Calculated properties

HSE run on Ba1 Co1 O6 Pb1 U1 (F4̄3m) (remark: doubtful: it includes the strain energy of another functional's geometry) finished: enthalpy of formation = -2.29 eV per atom
r²SCAN+SOC run on Ag7 Au2 (P6̄2m) (remark: doubtful: it includes the strain energy of another functional's geometry) finished: enthalpy of formation = -0.02 eV per atom